cesium iodide (Pm$\bar{3}$m, No. 221) (fixed TlI cell) was studied in B3LYP, where its computed band-gap energy equals 5.24 eV. Experimentally, unstrained CsI (phase not stated) has a band gap of 6.2 eV (Tl-activated, approximate).
AuSbSSe (R3m, No. 160) (at 4 gigapascals) was studied in HSE06@PBE, where its computed band-gap energy equals 0.80 eV.
Within PBEsol, Mg$_5$ZnSe$_6$ (C2/m, No. 12) is found to have a computed band-gap energy of 0.97 eV.
Within HSE03, cubic BAs (F-43m) is found to have a computed band-gap energy of 1.67 eV. Experimentally, BAs (F-43m) has a band gap of 1.8 eV (approximate value).